Calculated properties

rhombohedral Al$_3$PdSr$_2$ (R$\bar{3}$m, No. 166)
functional: r²SCAN
closest Al–Al contact distance: 2.85 Å
nearest-neighbour bond length d(Pd–Al): 2.89 Å
nearest-neighbour bond length d(Sr–Pd): 3.35 Å

monoclinic Mn$_2$Li$_3$Br$_8$ (C2/m, No. 12)
functional: r²SCAN+U+rVV10
nearest-neighbour bond length d(Mn–Br): 2.44 Å
nearest-neighbour bond length d(Li–Br): 2.69 Å

orthorhombic InY$_4$Te$_2$ (Cmcm, No. 63)
functional: r²SCAN+rVV10
nearest-neighbour bond length d(Y–Te): 2.98 Å
nearest-neighbour bond length d(Y–In): 3.09 Å

orthorhombic Ba$_3$SiI$_2$ (Fddd, No. 70)
functional: r²SCAN+rVV10
nearest-neighbour bond length d(Ba–Si): 3.24 Å
nearest-neighbour bond length d(Ba–I): 3.54 Å

Ba2AgZn3Sn4 (P-4m2)
functional: r²SCAN
nearest-neighbour bond length d(Zn–Sn): 2.68 Å
nearest-neighbour bond length d(Ag–Sn): 2.80 Å
nearest-neighbour bond length d(Ba–Sn): 3.62 Å

orthorhombic CdAgRb$_2$Cl$_5$ (Cmc2$_1$, No. 36)
functional: r²SCAN+rVV10
nearest-neighbour bond length d(Ag–Cl): 2.45 Å
nearest-neighbour bond length d(Cd–Cl): 2.57 Å
nearest-neighbour bond length d(Rb–Cl): 3.15 Å

monoclinic GaFe$_4$Y$_4$ (C2/m, No. 12)
functional: r²SCAN
closest Fe–Fe contact distance: 2.35 Å
nearest-neighbour bond length d(Fe–Ga): 2.54 Å
nearest-neighbour bond length d(Y–Fe): 2.95 Å

tetragonal Au$_5$AgMg$_2$ (I4/mmm, No. 139)
functional: r²SCAN
nearest-neighbour bond length d(Ag–Au): 2.89 Å
closest Au–Au contact distance: 2.89 Å
nearest-neighbour bond length d(Mg–Au): 2.89 Å

monoclinic TaYbNa$_5$P$_4$ (Cc, No. 9)
functional: r²SCAN
nearest-neighbour bond length d(Ta–P): 2.37 Å
nearest-neighbour bond length d(Na–P): 2.81 Å
nearest-neighbour bond length d(Yb–P): 2.84 Å

PdCrO4 (Cmmm)
functional: r²SCAN
nearest-neighbour bond length d(Cr–O): 1.85 Å
nearest-neighbour bond length d(Pd–O): 1.98 Å

Nb3Mn8Ir (P3m1)
functional: r²SCAN
closest Mn–Mn contact distance: 2.41 Å
nearest-neighbour bond length d(Nb–Ir): 2.85 Å
nearest-neighbour bond length d(Nb–Mn): 2.85 Å
closest Nb–Nb contact distance: 2.86 Å

monoclinic CuNi$_8$B$_2$ (C2/m, No. 12)
functional: r²SCAN
nearest-neighbour bond length d(Ni–B): 2.03 Å
nearest-neighbour bond length d(Ni–Cu): 2.33 Å

monoclinic PaErSr$_2$S$_6$ (P2$_1$/c, No. 14)
functional: r²SCAN+rVV10
nearest-neighbour bond length d(Pa–S): 2.62 Å
nearest-neighbour bond length d(Er–S): 2.67 Å
nearest-neighbour bond length d(Sr–S): 2.97 Å

triclinic C$_{10}$H$_{14}$CdN$_8$O$_2$ (P$\bar{1}$, No. 2)
functional: r²SCAN+rVV10
nearest-neighbour bond length d(C–H): 1.09 Å
nearest-neighbour bond length d(C–N): 1.17 Å
nearest-neighbour bond length d(C–O): 1.25 Å
nearest-neighbour bond length d(Cd–N): 2.29 Å

trigonal TiHf$_2$Ba$_3$O$_9$ (P$\bar{3}$m1, No. 164)
functional: r²SCAN
nearest-neighbour bond length d(Ti–O): 1.99 Å
nearest-neighbour bond length d(Hf–O): 2.08 Å
nearest-neighbour bond length d(Ba–O): 2.89 Å

tetragonal AuCuPtTi (I$\bar{4}$m2, No. 119)
functional: r²SCAN
nearest-neighbour bond length d(Pt–Cu): 2.74 Å
nearest-neighbour bond length d(Ti–Au): 2.74 Å
nearest-neighbour bond length d(Ti–Pt): 2.74 Å

tetragonal Ce1 Co1 Ga5 (P4/mmm)
functional: r²SCAN
nearest-neighbour bond length d(Co–Ga): 2.48 Å
nearest-neighbour bond length d(Ce–Ga): 3.01 Å

monoclinic Ga$_3$Mo$_2$Y$_4$C$_3$ (C2/c, No. 15)
functional: r²SCAN
nearest-neighbour bond length d(Mo–C): 2.09 Å
nearest-neighbour bond length d(Y–C): 2.47 Å
closest Ga–Ga contact distance: 2.54 Å

tetragonal Ga$_4$Rh$_5$Mo (P4/mmm, No. 123)
functional: r²SCAN
nearest-neighbour bond length d(Rh–Ga): 2.58 Å
nearest-neighbour bond length d(Mo–Rh): 2.75 Å

tetragonal VSnCrO$_6$ (P4$_2$nm, No. 102)
functional: r²SCAN+U
nearest-neighbour bond length d(V–O): 1.86 Å
nearest-neighbour bond length d(Cr–O): 1.97 Å
nearest-neighbour bond length d(Sn–O): 2.04 Å

tetragonal ZnTl$_2$Se$_4$ (I$\bar{4}$, No. 82)
functional: r²SCAN+rVV10
nearest-neighbour bond length d(Zn–Se): 2.46 Å
nearest-neighbour bond length d(Tl–Se): 2.67 Å

FeCo6Ni (Amm2)
functional: r²SCAN
closest Co–Co contact distance: 2.42 Å
nearest-neighbour bond length d(Co–Ni): 2.45 Å
nearest-neighbour bond length d(Fe–Co): 2.45 Å

monoclinic FeSr$_2$F$_7$ (P2$_1$/c, No. 14)
functional: r²SCAN+U
nearest-neighbour bond length d(Fe–F): 1.96 Å
nearest-neighbour bond length d(Sr–F): 2.42 Å

orthorhombic H$_2$I$_3$ (Fdd2, No. 43)
functional: r²SCAN+rVV10
closest H–H contact distance: 0.75 Å
closest I–I contact distance: 2.97 Å